Computed values

DFT-r2SCAN run on amorphous mixed oxide of indium, gallium and zinc in the atomic proportions 2:1:3, O atom (neighbours Zn at 1.94 Å (which has 4 O), Zn at 1.99 Å (4 O), In at 2.10 Å (6 O), In at 2.25 Å (5 O); 2.75 Å from the defect) at an O vacancy holding one H (charge -1; as H on metal; the missing O was bonded to 2 In and 1 Zn; nearest metals Zn at 1.8 Å, In at 2.1 Å, In at 2.3 Å, In at 3.3 Å and In at 3.4 Å) (remark: not checked against measurements; a learned potential made the glass; metals trap two of the electrons, and in HSE06 such forms are almost never as stable as charge +1; includes a lasting rearrangement of the glass; without the cell's charged background, about 0.2 eV higher per unit of positive charge; with the core hole its sign may differ) finished: initial-state O 1s binding-energy shift (relative to its element's mean in the defect-free film) = 0.12 eV, initial-state O 1s binding-energy shift (relative to the same atom without the defect) = 0.27 eV
DFT-r2SCAN run on amorphous In2O3 (a-In2O3), O atom (bonded to 4 In; 2.91 Å from the defect) at interstitial H (charge -1; as H on metal; nearest metals In at 1.8 Å, In at 2.0 Å, In at 3.1 Å, In at 3.4 Å and In at 3.4 Å) (remark: not checked against measurements; a learned potential made the glass; usually not the lowest form at this charge; includes a lasting rearrangement of the glass; without the cell's charged background, about 0.2 eV higher per unit of positive charge; with the core hole its sign may differ) finished: initial-state O 1s binding-energy shift (relative to its element's mean in the defect-free film) = 0.23 eV, initial-state O 1s binding-energy shift (relative to the same atom without the defect) = -0.12 eV
DFT-r2SCAN run on amorphous InGaZnO4 (a-InGaZnO4), O atom (bonded to 2 In, 1 Ga and 1 Zn; 3.61 Å from the defect) at interstitial H (charge -1; as a hydroxyl; nearest metals Zn at 2.3 Å, Ga at 2.3 Å, In at 2.6 Å, Ga at 2.7 Å and Ga at 3.2 Å) (remark: not checked against measurements; a learned potential made the glass; it may ionize in a larger cell; metals trap two of the electrons, and in HSE06 such forms are almost never as stable as charge +1; includes a lasting rearrangement of the glass; without the cell's charged background, about 0.2 eV higher per unit of positive charge; with the core hole its sign may differ) finished: initial-state O 1s binding-energy shift (relative to its element's mean in the defect-free film) = 0.34 eV, initial-state O 1s binding-energy shift (relative to the same atom without the defect) = 0.11 eV
DFT-r2SCAN run on amorphous In-Ga-Zn oxide (In:Ga:Zn = 1:1:2), O atom (bonded to 1 In, 1 Ga and 1 Zn; 2.82 Å from the defect) at an O vacancy holding two H (charge 0; as two H on metals; the missing O was bonded to 2 In and 2 Zn; nearest metals Zn at 1.8 Å, In at 2.2 Å, In at 2.4 Å, Zn at 3.0 Å and Ga at 3.4 Å) (remark: not checked against measurements; a learned potential made the glass; with the core hole its sign may differ) finished: initial-state O 1s binding-energy shift (relative to its element's mean in the defect-free film) = 0.33 eV, initial-state O 1s binding-energy shift (relative to the same atom without the defect) = -0.03 eV
DFT-r2SCAN run on amorphous mixed oxide of indium, gallium and zinc in the atomic proportions 2:1:1, O atom (bonded to 2 In and 1 Ga; 2.85 Å from the defect) at an O vacancy holding one H (charge -1; as H on metal; the missing O was bonded to 3 In and 1 Ga; nearest metals In at 1.8 Å, In at 2.4 Å, Ga at 2.6 Å, In at 3.5 Å and In at 3.6 Å) (remark: not checked against measurements; a learned potential made the glass; it may ionize in a larger cell; metals trap two of the electrons, and in HSE06 such forms are almost never as stable as charge +1; includes a lasting rearrangement of the glass; without the cell's charged background, about 0.2 eV higher per unit of positive charge; with the core hole its sign may differ) finished: initial-state O 1s binding-energy shift (relative to its element's mean in the defect-free film) = 0.14 eV, initial-state O 1s binding-energy shift (relative to the same atom without the defect) = 0.13 eV
DFT-r2SCAN run on a-In-Zn-O (cation ratio In:Zn = 1:1), O atom (bonded to 3 In and 1 Zn; 2.99 Å from the defect) at an O vacancy holding one H (charge +1; as H on metal; the missing O was bonded to 2 In and 1 Zn; nearest metals In at 2.0 Å, Zn at 2.1 Å, In at 2.2 Å, In at 3.1 Å and Zn at 3.7 Å) (remark: not checked against measurements; a learned potential made the glass; without the cell's charged background, about 0.2 eV higher per unit of positive charge; with the core hole its sign may differ) finished: initial-state O 1s binding-energy shift (relative to its element's mean in the defect-free film) = 0.03 eV, initial-state O 1s binding-energy shift (relative to the same atom without the defect) = 0.21 eV
DFT-r2SCAN run on amorphous Ga-Zn oxide (Ga:Zn = 1:2), O atom (bonded to 4 Zn; 2.43 Å from the defect) at interstitial H (charge +1; as a hydroxyl; nearest metals Zn at 2.3 Å, Zn at 2.4 Å, Ga at 2.5 Å, Zn at 2.5 Å and Zn at 2.6 Å) (remark: not checked against measurements; a learned potential made the glass; without the cell's charged background, about 0.2 eV higher per unit of positive charge; with the core hole its sign may differ) finished: initial-state O 1s binding-energy shift (relative to its element's mean in the defect-free film) = -0.37 eV, initial-state O 1s binding-energy shift (relative to the same atom without the defect) = 0.07 eV
DFT-r2SCAN run on amorphous mixed oxide of indium, gallium and zinc in the atomic proportions 4:2:3, O atom (neighbours Zn at 1.89 Å (which has 4 O), Zn at 1.96 Å (4 O), In at 2.05 Å (4 O), In at 2.62 Å (6 O); 1.84 Å from the defect) at an O vacancy (charge +2; the missing O was bonded to 2 In, 1 Ga and 1 Zn; nearest metals Zn at 2.0 Å, In at 2.2 Å, Ga at 2.3 Å, In at 2.6 Å and Zn at 3.1 Å) (remark: not checked against measurements; a learned potential made the glass; without the cell's charged background, about 0.2 eV higher per unit of positive charge; with the core hole its sign may differ) finished: initial-state O 1s binding-energy shift (relative to its element's mean in the defect-free film) = 0.73 eV, initial-state O 1s binding-energy shift (relative to the same atom without the defect) = 0.41 eV